PET-OMAD-S (machine-learned potential) predicts that Ca2PtPd (Fm-3m) has a formation energy of -0.71 eV per atom. hybrid DFT (HSE06) gives SrAg2PbCl6 (strontium silver lead chloride) (R-3) (-1.5% axial strain in the [1-100] direction) a calculated smallest direct gap of 4.862 eV, an energy relative to the unstrained cell of 0.388 meV/atom and a uniaxial stress, positive in tension of -0.279 GPa. mBEEF gives LuSc2AlO6 (lutetium scandium aluminum oxide) (R3) (remark: doubtful: the cell isn't fully relaxed) a volume of 11.4 Å³ per atom. vdW-DF-cx gives lanthanum tantalate (I4_1/a) a calculated band gap of 4.65 eV. B1WC predicts that antiperovskite Ca3SnO (Pm-3m) has a calculated smallest direct gap of 0.581 eV. DFT (r2SCAN) gives TiCu7 (Fm-3m) (on the lattice of TiIr7) a mean distance to the nearest neighbour of 2.720 Å and a mean distance from the Cu site to its 12 nearest neighbours of 2.720 Å. WC gives RbKZn2As2 (rubidium potassium zinc arsenide) (P-3m1) a calculated band gap of 0.32 eV. PET-MAD-S 1.6 (machine-learned potential) gives Zn2SnSiN4 (I-4) (remark: without LO-TO splitting) a highest zone-center phonon frequency of 790 cm⁻¹.